Simulation summary

| crystal | symmetry | case | functional | remark | result |
|---|---|---|---|---|---|
| PbHfCO | P3m1 | at 6 GPa | mBJ | - | computed band gap 0.00 eV |
| RbOH (rubidium hydroxide) | Cmcm | biaxial ε∥ = +2%, (001) plane | PET-OMat-S+D3(BJ) (machine-learned potential) | - | lowest optical phonon at the zone centre (negative if imaginary) -213.7 cm⁻¹ |
| GeSnO4 | Cmmm | ε_[010] = -3%, uniaxial | LDA | - | lowest optical phonon at the zone centre (negative if imaginary) 112.3 cm⁻¹ |
| GeBiSbTe4 | R3m | - | MACE-MPA-0 (machine-learned potential) | - | shear modulus (Hill average) 8.48 GPa; Young's modulus (Hill average) 23.73 GPa; elastic constant C11 54.76 GPa; elastic constant C12 28.00 GPa; elastic constant C13 33.00 GPa; elastic constant C33 53.04 GPa |
| In3Se2S | - | freestanding sheet, both in-plane lattice constants changed by +0.5% | HSE06@PBE | doubtful | electron affinity 4.33 eV |
| wurtzite GeC | P63mc | started as wurtzite | HSE06@PBE | - | computed band gap 3.22 eV |
| NbTi3O8 | C2/m | biaxial ε∥ = +1.2%, (001) plane | GFN1-xTB (tight binding) | - | density of states within about 0.4 eV of the Fermi level 0.404 states/eV per atom; energy relative to the unstrained cell 2.162 meV/atom; mean in-plane stress, positive in tension 2.902 GPa |
| In4YSc3N8 | P3m1 | - | PET-OMat-S (machine-learned potential) | - | bulk modulus 120 GPa |